Calculated properties

crystal  system  theory  remark  result
Si(100) (2×1) surface with two H per dimer, one on each dimer atom  reaction Si-H* + MoCl5 → Si-Cl* + MoHCl4 (ligand's swap with surface hydrogen), periodic surface cell, 1.18 nm²  RPBE//r2SCAN+rVV10  not checked against measurements  activation barrier relative to the adsorbed state 0.60 eV; energy of the transition state above the separated reactants 1.10 eV; energy barrier of the reverse surface reaction, from adsorbed products 0.91 eV; energetic span of the reaction path, desorption included (largest rise from any state to a later one) 1.10 eV
a-SiO2 slab with 4.1 surface OH per nm²  reaction phenol → OPh* + H* (by O-H scission, opening one of the surface's Si-O bonds), simulation cell cross-section 1.45 nm²  HSE06-D3(BJ)//r2SCAN+rVV10  r2SCAN+rVV10 missed its lab check on barriers; a lower path may exist; one patch of a glass that a learned potential made; the adsorbed and transition states count from slightly different forms of the surface; the slab has a lower form  activation energy from the adsorbed state 1.71 eV